DFT results

- [Cr(NH3)3(H2O)3]³⁺ dissolved in water, octahedral, S = 3/2: B3LYP-D4/C-PCM with 12 explicit outer waters mean bond length from Cr to ammonia 2.073 Å, mean bond length from Cr to water 2.013 Å, number of hydrogen bonds donated to the outer waters 9, number of hydrogen bonds accepted from the outer waters 2
- second saddle point on the path by which water cleaves the Si–O bond of the SiO2 model compound Si(OH)3-OSiH3 in aqueous solution, 3 further explicit waters, in pure water, associative path; at this point: 2 H transfers: B3LYP-D4/C-PCM Si-O distance (bond to the leaving group) 1.754 Å, magnitude of the imaginary frequency 648 cm-1
- amorphous Ga-Zn mixed oxide with a molar Ga-to-Zn ratio of 1:1, O atom (bonded to 2 Ga and 1 Zn; 3.54 Å from the defect) at an O vacancy (charge +2; the missing O was bonded to 1 Ga and 3 Zn; nearest metals Ga at 2.5 Å, Zn at 2.6 Å, Zn at 2.7 Å, Zn at 2.8 Å and Ga at 3.6 Å): HSE06 on r²SCAN geometries (remark: such values missed their lab check; a learned potential made the glass; includes a lasting rearrangement of the glass) quadrupole coupling C_Q of ¹⁷O 5.19 MHz
- scission of surface-bound CH3C(CH)CH into surface-bound CH3CCH and CH on Mo(110): rev-vdW-DF2 (remark: this method missed its lab check) activation barrier from the adsorbed reactant 0.27 eV